Crystal  Symmetry  Case  Method  Remark  Result  lab value
SrGeP2  I-42d, tetragonal  -  PBEsol  doubtful  average ε∞ 10.95; isotropically averaged refractive index n(λ → ∞) 3.309  -
Li2AlGaS3Se  P1, triclinic  -  r2SCAN+D3(BJ)-ATM  -  average ε∞ 4.482; isotropically averaged refractive index n(λ → ∞) 2.117  -
K6OTe2  P-3m1, trigonal  -  PBEsol  -  average ε∞ 4.099; isotropic average of the lattice thermal conductivity tensor at 300 K 0.728 W/(m·K); κ_lat ⊥ c at 300 K 0.716 W/(m·K); c-axis phonon thermal conductivity κph at T = 300 K 0.752 W/(m·K); mean κ_lat of the monoisotopic crystal at T = 300 K 0.730 W/(m·K); isotropically averaged refractive index n(λ → ∞) 2.025  -
BaCaScNbO6  F-43m, cubic  -  r2SCAN  -  average ε∞ 4.640; isotropically averaged refractive index n(λ → ∞) 2.154; Δn (ne − no) 0.000  -
MgHgZnTe3  Cm, monoclinic  -  PBEsol  doubtful  average ε∞ 9.149; isotropic average of the lattice thermal conductivity tensor at 300 K 2.137 W/(m·K); mean κ_lat of the monoisotopic crystal at T = 300 K 2.156 W/(m·K); isotropically averaged refractive index n(λ → ∞) 3.025  -
Mg2Cd3Te5  I-4m2, tetragonal  -  PBEsol  doubtful  average ε∞ 7.303; isotropically averaged refractive index n(λ → ∞) 2.702  -
BeZn3Te4  I-42m  -  PBEsol  -  average ε∞ 8.630; isotropically averaged refractive index n(λ → ∞) 2.938; Δn (ne − no) -0.014  -
SiO2  I-42d, tetragonal  +3% uniaxial strain along [110]  LDA  -  average ε∞ 2.202; isotropically averaged refractive index n(λ → ∞) 1.484  unstrained SiO2 (amorphous): electronic permittivity 2.15 (high-frequency dielectric constant); unstrained SiO2 (quartz, P3121): refractive index 1.54 (natural)
MgCd2AsClI2  Pm, monoclinic  -  PBEsol  doubtful  average ε∞ 5.317; isotropically averaged refractive index n(λ → ∞) 2.306  -
ScGe2SbSe4S  Cm, monoclinic  -  PBEsol  doubtful  average ε∞ 25.20; isotropically averaged refractive index n(λ → ∞) 5.020  -
pyroxene-type BiGaO3  -  +1.2% uniaxial strain along [001]  r2SCAN  -  average ε∞ 4.751; isotropically averaged refractive index n(λ → ∞) 2.180  -
K3RbCl4  Cmmm, orthorhombic  -  LDA  -  average ε∞ 2.401; isotropically averaged refractive index n(λ → ∞) 1.549  -
MgCd2HgS4  I-42m  -0.5% biaxial strain in the (001) plane  PBEsol  doubtful  average ε∞ 6.308; isotropically averaged refractive index n(λ → ∞) 2.511  -
ZnTe  F-43m, cubic  +4.5% shear strain between [001] and [110]  PBEsol  doubtful  average ε∞ 9.162; isotropically averaged refractive index n(λ → ∞) 3.027  unstrained ZnTe (F-43m): refractive index 2.7 (n_infinity, electronic long-wavelength limit); unstrained ZnTe (cubic, F-43m): electronic permittivity 7.3 (300 K)
GaVO4  Cmcm  -  PBEsol  -  average ε∞ 4.442; isotropically averaged refractive index n(λ → ∞) 2.108  -
BaO  F-43m, cubic  -  LDA  -  average ε∞ 3.983; isotropically averaged refractive index n(λ → ∞) 1.996; Δn (ne − no) 0.000  BaO (Fm-3m): electronic permittivity 4 (square of refractive index); BaO (halite type, Fm-3m): refractive index 1.958 (at 589 nm)